Simulation summary

Q: What does HSE06+D3(BJ) give for TaRbSBr4 (C2, #5)?
A: The calculated max. energy gap near EF is 2.983 eV and the calculated gap between the highest occupied and lowest unoccupied levels is 2.983 eV.

Q: What does r2SCAN give for a (110) slab of Al5CoTaTi3 (P4mm, #99) (4.0 Å thick layer)?
A: The work function is 4.12 eV.

Task: estimate the PBEsol result for a neutral Ar interstitial defect in ZnCoLa (P31m, #157) (27-atom supercell, referenced to the pure elements).
Answer: E_f 3.27 eV

Q: What does PBEsol give for the (110) surface of Sc5IrNi4 (P4/mmm) (4.4 Å film)?
A: The work function is 3.36 eV.

Q: What does r2SCAN+D3(BJ)-ATM give for the (001) surface of CaAgGa4 (C2/m) (15.5 Å film)?
A: The calculated energy band gap is 0.00 eV.

Q: What does PBEsol give for SnSi5Ge8 (Cm, #8)?
A: The atomic volume is 22.5 Å³ per atom.

Task: estimate the PBEsol result for a neutral Cu vacancy (site 3 of 4) in IrCu7 (P4/mmm) (32-atom cell).
Answer: electronic DOS in a window of about ±0.4 eV centered on the Fermi energy 0.627 states/eV per atom

Q: What does mTASK give for Sc2YN3 (P21/m, #11)?
A: The calculated energy band gap is 0.98 eV.

Task: estimate the r2SCAN+SOC result for a (100) slab of WTa2Si2 (P4/mbm, #127) (13.1 Å thick layer).
Answer: electronic DOS in a window of about ±0.2 eV centered on the Fermi energy 0.398 states/eV per atom

Q: What does PET-MAD-S 1.6+D3(BJ) (machine-learned potential) give for a sheet of ZrSnSe4 (Cmc21) (1 layer)?
A: The cleavage energy is 0.32 J/m².

Task: estimate the HSE06 result for a (110) slab of RuOsP4 (P2/m, #10) (5.0 Å thick layer).
Answer: calculated energy band gap 0.53 eV

Q: What does PBEsol give for a neutral Mg vacancy in MgGa5 (R32) (24-atom cell, Ga-rich)?
A: The E_f is 0.49 eV.

Task: estimate the r2SCAN+D3(BJ) result for a free-standing 2D crystal of WTa2S5Se (Cm, #8) (1L nanosheet).
Answer: electronic DOS in a window of about ±0.2 eV centered on the Fermi energy 0.543 states/eV per atom

Task: estimate the PBEsol result for a neutral Ti-on-Nb antisite (site 1 of 2) in Ta3Nb2TiC6 (P1) (24-atom cell) (remark: doubtful: it relaxed to a cell whose proportions differ from the given one's by over 8%).
Answer: electronic DOS in a window of about ±0.4 eV centered on the Fermi energy 0.327 states/eV per atom

Task: estimate the r2SCAN+D3(BJ) result for VMoS4 (C2/m, #12).
Answer: atomic volume 17.4 Å³ per atom

Task: estimate the PBEsol result for a (100) slab of Ga2AgRh2 (P4/mbm, #127) (3.5 Å thick layer).
Answer: work function 4.28 eV

Q: What does HSE06 give for InAlGaBP4 (Pm)?
A: The B0 is 83 GPa.

Q: What does HSE06 give for Ag2GeSSe2 (Cmc21)?
A: The unit cell dimension a is 12.46 Å, the lattice parameter b is 7.251 Å, the c lattice constant is 6.581 Å, the crystal density is 5.345 g/cm3, the average nearest-neighbor distance is 2.400 Å and the minimum distance between any two atoms is 2.295 Å.

Experiment gives Ni (Fm-3m) a mean surface energy of 1.9 J/m².
Task: estimate the MEAM (force field) result for the (111) surface of Ni (Fm-3m) (18.0 Å film).
Answer: surface energy per unit area 1.63 J/m²

Q: What does PBEsol give for a neutral Li interstitial defect in AuRb2Cl (R-3m, #166) (28 atoms per supercell)?
A: The calculated max. energy gap near EF is 2.570 eV and the calculated gap between the highest occupied and lowest unoccupied levels is 0.000 eV.

Task: estimate the LDA result for Zn3Cu2Au3 (P-62m, #189).
Answer: electronic DOS in a window of about ±0.2 eV centered on the Fermi energy 0.274 states/eV per atom

Task: estimate the r2SCAN result for Nb2ScSi2 (P4/mbm, #127).
Answer: unit cell dimension a 6.898 Å and c lattice constant 3.455 Å

Task: estimate the GW (G₀W₀@r2SCAN) result for Zn2HgMgTe3Se (Cm, #8).
Answer: calculated energy band gap 1.94 eV

Q: What does PBEsol give for a neutral Cu-site vacancy (4-fold site) in Cu4La2CaSi4 (Immm, #71) (33 atoms per supercell)?
A: The electronic DOS in a window of about ±0.4 eV centered on the Fermi energy is 0.489 states/eV per atom.

Task: estimate the PET-MAD-S 1.6 (machine-learned potential) result for a (110) slab of SnTiS4 (Imma, #74) (10.0 Å thick layer).
Answer: surface energy per unit area 0.42 J/m²

Task: estimate the BEEF-vdW result for Al on the Zn site in ZnCu3Ni4 (I4/mmm, #139) (substitution level 1/4) (remark: doubtful: it includes the strain energy of another functional's geometry).
Answer: substitution energy E_sub -1.31 eV

Task: estimate the LDA result for a (110) slab of HgSb2 (I41/amd, #141) (10.3 Å thick layer) (remark: doubtful: it includes the strain energy of another functional's geometry).
Answer: surface energy per unit area 0.63 J/m²

Task: estimate the r2SCAN result for Al2GeSe (I-42d).
Answer: unit cell dimension a 5.718 Å and c lattice constant 11.57 Å

Q: What does WC give for a (110) slab of L21 AlNi2Hf (8.5 Å thick layer)?
A: The work function is 3.76 eV.

In experiments on VGe2 (P6222), a = 4.806, c = 6.634 Å (C40 (CrSi2 type), metastable, synthesized at high pressure, X-ray powder diffraction).
Q: What does r2SCAN give for vanadium digermanide (P6222, #180)?
A: The unit cell dimension a is 4.778 Å, the c lattice constant is 6.562 Å, the crystal density is 7.534 g/cm3, the average nearest-neighbor distance is 2.584 Å and the minimum distance between any two atoms is 2.583 Å.

Task: estimate the AM05 result for Sb on the Mg site in MgCaLi2Cl6 (R3, #146) (substitution level 1/4).
Answer: total spin magnetic moment of the cell 0.997 μB and maximum site-projected spin moment 0.371 μB

Task: estimate the HSE12s result for a (110) slab of Pd4Pt (I4/m, #87) (8.7 Å thick layer).
Answer: electronic DOS in a window of about ±0.2 eV centered on the Fermi energy 1.042 states/eV per atom